Simulation summary

Within r2SCAN, a neutral Ga monovacancy in Li11Mg2Ga5Al6O24 in C2/m is found to have a change of the net moment by a vacancy of 3 μB. A neutral Cu monovacancy in Th2CuAu3 in P6/mmm was studied in r2SCAN, where its change of the net moment by a vacancy equals 0.00 μB. A neutral Ag vacancy in BaAgScTe3 in Cmcm was studied in r2SCAN, where its change of the net moment by a vacancy equals 0.00 μB. A neutral Te vacancy in LiSr4BiTe3 in P-3m1 was studied in r2SCAN+rVV10, where its change of the net moment by a vacancy equals 0.00 μB. A neutral Bi monovacancy in Bi2S3 in R-3m was studied in r2SCANh, where its change of the net moment by a vacancy equals 1 μB. Within r2SCAN, a neutral N monovacancy in TiNb3N6 in P21/m is found to have a change of the net moment by a vacancy of 0.00 μB. A neutral Te monovacancy in Sr9Bi2Te6 in P-1 was studied in r2SCAN+rVV10, where its change of the net moment by a vacancy equals 0.00 μB. A neutral Bi monovacancy in NaBiS2 in I41/amd was studied in r2SCAN, where its change of the net moment by a vacancy equals 0.74 μB.